First-principles data

Within PBEsol, Sn4S6TeSe (space group R3m) is found to have a bulk modulus of 39 GPa.

Within PBEsol, Cd₄HgTe₅ (space group R3m) is found to have a bulk modulus of 42 GPa.

HfSiO₄ (hafnium(IV) silicate) (space group Pmn2₁) was studied in PBEsol, where its bulk modulus equals 244 GPa.

Within SCAN, a Cd₂PCl(11-20) slab (space group P3m1) (6.4 Å thick film) is found to have a calculated smallest direct gap of 1.417 eV.

FeTaO4 (space group P21/c) was studied in PBE, where its largest spin moment on one atom equals 3.833 μB. Measurements on FeTaO4 (P42/mnm) find an ordered moment of 2.96 μB (for Fe, 77 K).

Within rigid-ion Morse (force field), MgZnSn₂O₆ (space group R3) is found to have an elastic constant C44 of 47.21 GPa, a Poisson's ratio (Hill average) of 0.312, a longitudinal speed of sound in a polycrystal of 6.159 km/s, a transverse speed of sound in a polycrystal of 3.222 km/s and an elastic Debye temperature of 477.7 K.

Sn(Sb) in hexagonal trirubidium antimonide (1 out of 6) was studied in AM05 (remark: doubtful: it includes the strain energy of another functional's geometry), where its substitution energy equals 1.6 eV.

Within r2SCAN, ThBiSe (space group P4/nmm) is found to have a lattice constant a of 4.376 Å and a lattice constant c of 8.873 Å.

Within PBEsol, a Pt₃Au(001) slab (space group C2/c) (6.9 Å thick film) is found to have a work function of 5.8 eV.

Within PBE+D4, a GaAlNP(11-20) slab (space group P3m1) (5.3 Å thick film) is found to have an ionization energy of 5.5 eV.

Zn(Te)[0] in ZnCd₂Se₂Te (space group P3m1) (24-atom supercell, referenced to the pure elements) was studied in PBE+D3 (remark: doubtful: it includes the strain energy of another functional's geometry), where its formation energy equals 3.4 eV.

a Nb₂Se₃(010) slab (space group P2₁/m) (5.2 Å thick film) was studied in r2SCAN+D3(BJ)-ATM, where its electron affinity equals 4.5 eV.

Within PBEsol, a neutral S interstitial in Cu2ZnSnS4 (space group I-42m) (32-atom cell) is found to have a largest shift of a host atom of 0.801 Å.

an AuGa₂(110) slab (space group Fm-3m) (4.4 Å thick film) was studied in PBE+D3, where its work function equals 4.4 eV.

Within WC, Cu₄Al (space group R-3m) is found to have a calculated band gap of 0.0 eV.

Within r2SCAN, a neutral Sn-on-Ge antisite in Sn4C3Ge (space group R3m) (32-atom cell, from the pure elements) is found to have a formation energy of 1.1 eV.